{"compound": "trigonal PtZr₆Ge₂", "space_group": "P31m", "system": "Ptᵢ[0] center, 27-site supercell", "method": "HISS", "near-Fermi-level density of states (DOS, window half-width ≈ 0.4 eV) [states/eV per atom]": 0.581}
{"compound": "rhombohedral TiBi₂CaO₆", "space_group": "R3", "system": "Zn_{Bi} center (3-fold site), substitution level 1/6", "method": "PBEsol", "remark": "doubtful: the moment doesn't fit the electron count, so bands are partly filled on this k-mesh", "calculated largest spacing between adjacent energy levels near the Fermi level [eV]": 2.313, "calculated energy separation between the highest filled and lowest empty states [eV]": 0.000}
{"compound": "Sn2Si5C2Ge5", "space_group": "P1", "system": "neutral Ge-on-Sn antisite (next to 4 Ge), 28-atom cell, from the pure elements", "method": "PBEsol", "E_f [eV]": -0.50}
{"compound": "trigonal Al₃AgTi₂", "space_group": "P3m1", "method": "PET-OMat-S (machine-learned potential)", "c44 [GPa]": 29.44, "ν (Hill average)": 0.344, "polycrystalline longitudinal elastic wave velocity vl [km/s]": 5.382, "vt (polycrystal) [km/s]": 2.627, "Debye temperature from elastic wave velocities [K]": 341.8}
{"compound": "Re2SSeTe2", "space_group": "P-1", "system": "sheet, 1 layer", "method": "HISS", "calculated lowest direct band-gap energy E_dir [eV]": 1.815, "reciprocal of the direction-averaged inverse hole effective mass [m₀]": 2.123}
{"compound": "VCr7", "space_group": "Cmmm", "method": "r2SCAN", "near-Fermi-level density of states (DOS, window half-width ≈ 0.4 eV) [states/eV per atom]": 0.564}
{"compound": "Sc3Zn4Si2", "space_group": "P31m", "system": "Ge substituting for Si, 1 in 6", "method": "r2SCAN+SOC", "near-Fermi-level density of states (DOS, window half-width ≈ 0.4 eV) [states/eV per atom]": 0.350}
{"compound": "monoclinic Ti₃HfGe₂Si₆", "space_group": "C2", "method": "N12", "near-Fermi-level density of states (DOS, window half-width ≈ 0.4 eV) [states/eV per atom]": 0.365}
{"compound": "tetragonal Ni₁₂Y", "space_group": "I4/mmm", "method": "PBEsol", "near-Fermi-level density of states (DOS, window half-width ≈ 0.4 eV) [states/eV per atom]": 1.565, "DOS spin polarization near EF [%]": -48.21, "highest spin moment of any atom [Bohr magnetons]": 0.488}
{"compound": "tetragonal ZnAcAsO(101)", "space_group": "P4/nmm", "system": "7.6 Å thin film", "method": "PBEsol", "E_vac − E_CBM [eV]": 1.82}
{"compound": "monoclinic NbZr₅C₆(010)", "space_group": "C2/m", "system": "9.8 Å thin film", "method": "PBEsol", "surface energy [J/m2]": 3.44}
{"compound": "trigonal Al₃FeZr₃Si₂", "space_group": "P31m", "system": "Fe_{Zr}[0] center, 27-atom cell, chemical potentials of the pure elements", "method": "PBEsol", "E_f [eV]": 2.54}
{"compound": "tetragonal Cu₄MgCa₂", "space_group": "I4/mcm", "method": "AM05", "near-Fermi-level density of states (DOS, window half-width ≈ 0.4 eV) [states/eV per atom]": 0.484}
{"compound": "orthorhombic ZnHgSSe(110)", "space_group": "P222₁", "system": "8.1 Å thin film", "method": "HSE06", "calculated band gap [eV]": 2.19}
{"compound": "rhombohedral BiSc₂S", "space_group": "R3̄m", "method": "HSE06", "near-Fermi-level density of states (DOS, window half-width ≈ 0.4 eV) [states/eV per atom]": 0.394}
{"compound": "Ag4Pt5", "space_group": "I4/mmm", "method": "HSE06", "atomic volume [Å^3/atom]": 16.1}
{"compound": "cubic FeLaSr₂O₆", "space_group": "Fm3̄m", "method": "PBEsol", "remark": "not the ground state; doubtful: two programs disagree under PBEsol", "c44 [GPa]": -21.48}
{"compound": "trigonal Cu₂YAs₂", "space_group": "P3̄m1", "method": "PET-OMat-S (machine-learned potential)", "remark": "without LO-TO splitting", "highest-frequency Γ mode without LO–TO splitting [cm-1]": 213}
{"compound": "orthorhombic CrSc₂SbO₈", "space_group": "Cmmm", "system": "Ca_{Sc} center, substitution level 1/8", "method": "DD-RSH-CAM", "calculated energy separation between the highest filled and lowest empty states [eV]": 0.225, "highest spin moment of any atom [Bohr magnetons]": 1.777}
{"compound": "trigonal In₂Ti₈C₃N₃", "space_group": "P3̄m1", "system": "W_{Ti} center (next to 6 C), x_W = 3.12%", "method": "r2SCAN", "near-Fermi-level density of states (DOS, window half-width ≈ 0.4 eV) [states/eV per atom]": 0.351}
{"compound": "monoclinic Co₄Si₅", "space_group": "P2₁/m", "system": "Fe_{Co} center (site 1 of 4), substitution level 1/16", "method": "r2SCAN", "cell length a [angstrom]": 5.556, "lattice parameter b [angstrom]": 3.358, "lattice constant c [angstrom]": 11.65, "mean dopant-site bond length (CN = 6) [angstrom]": 2.273, "ΔV/V (per-atom volumes) [%]": 0.128}
{"compound": "monoclinic Ga₂Ba₆O", "space_group": "P2₁/c", "method": "HSEsol", "near-Fermi-level density of states (DOS, window half-width ≈ 0.4 eV) [states/eV per atom]": 0.770}
{"compound": "tetragonal GaZnAg₆", "space_group": "P4/mmm", "system": "Ge_{Ga} center, substitution level 1/4", "method": "r2SCAN", "ΔE_sub [eV]": 0.59}
{"compound": "PdAu3Ag5Sn3", "space_group": "P3m1", "system": "neutral Ag vacancy (site 3 of 5), 48-atom cell", "method": "r2SCAN", "near-Fermi-level density of states (DOS, window half-width ≈ 0.4 eV) [states/eV per atom]": 0.333}
{"compound": "La6P5S", "space_group": "C2/m", "system": "(010) surface, 18.9 Å film", "method": "r2SCAN", "mean nearest-neighbour (NN) spacing [angstrom]": 2.941, "distance between the top and bottom atomic planes of the slab [angstrom]": 16.91, "closest atom–atom distance [angstrom]": 2.848}
{"compound": "TaV5C4", "system": "(100) film, about 12 Å thick (on the ordered crystal's own axes), with Nb for the outermost V", "method": "r2SCAN", "near-Fermi-level density of states (DOS, window half-width ≈ 0.2 eV) [states/eV per atom]": 0.551}
{"compound": "monoclinic Mo₂W₃S₆Se₄", "space_group": "Cm", "system": "free-standing 2D crystal, N = 2 layers", "method": "r2SCAN+rVV10", "ionisation energy [eV]": 5.40}
{"compound": "monoclinic Al₃Cu₈Ni", "space_group": "C2", "system": "Au_{Cu} center (site 5 of 5), substitution level 1/32", "method": "vdW-DF2", "remark": "doubtful: it includes the strain energy of another functional's geometry", "ΔE_sub [eV]": 0.24}
{"compound": "tetragonal Tl₂PdNaF₆(100)", "space_group": "I4/mmm", "system": "5.9 Å thin film", "method": "r2SCAN", "mean nearest-neighbour (NN) spacing [angstrom]": 2.187, "distance between the top and bottom atomic planes of the slab [angstrom]": 5.328, "closest atom–atom distance [angstrom]": 1.938}
{"compound": "Sn3Ge3Si", "space_group": "Cm", "system": "neutral Sn vacancy (site 4 of 6), 42-atom cell, from the pure elements", "method": "PET-OMAD-S (machine-learned potential)", "E_f [eV]": 0.98}
{"compound": "triclinic TiTl₃OF₅", "space_group": "P1", "system": "Nb_{Ti} center, substitution level 1/4", "method": "PBEsol", "total magnetic moment per cell [Bohr magnetons]": 0.917}
{"compound": "AgCuAl2Se4", "space_group": "I-42m", "system": "(100) surface, 14.0 Å film", "method": "r2SCAN", "ionisation energy [eV]": 5.69}